Crystal, Functional, Remark, Total energy with respect to the Cmmm structure [meV/atom]
β-U3O8, HSE12s, doubtful: it includes the strain energy of another functional's geometry, -18.27